Computed values

Task: estimate the r²SCAN+rVV10 result for a single Al adatom at an A step (with a square microfacet), with Zn in every second site of its edge, of Al(111) (remark: the adatom is metastable, as it's lower once it enters or rearranges the surface; the added element's arrangement is assumed).
Answer: energy at the step's foot relative to the terrace -0.854 eV

Task: estimate the GGA-PBEsol result for a single Cr adatom at a close-packed step of Ag(100).
Answer: energy at the step's foot relative to the terrace -0.418 eV

Q: What does RPBE give for a single Au adatom at a close-packed step of Rh(100)?
A: The energy at the step's foot relative to the terrace is -0.146 eV.

Task: estimate the RPBE result for a single Sb adatom at an A step (with a square microfacet) of Re(0001).
Answer: energy at the step's foot relative to the terrace -0.993 eV

Task: estimate the GGA-PBEsol result for an adsorbed Cr monomer at a type-B step (triangular microfacet) on Ru(0001) (remark: functionals disagree on its spin).
Answer: energy at the step's foot relative to the terrace -0.520 eV

Task: estimate the RPBE result for a single Ni adatom at a close-packed step of Pt(100).
Answer: energy at the step's foot relative to the terrace -0.115 eV

Q: What does RPBE give for a single Hf adatom at a type-A step edge (square microfacet) of Ir(111)?
A: The energy at the step's foot relative to the terrace is -1.289 eV.

Task: estimate the RPBE result for a single Mo adatom at a type-A step edge (square microfacet) of Au(111) (remark: the adatom is metastable, as it's lower once it enters or rearranges the surface).
Answer: energy at the step's foot relative to the terrace -0.839 eV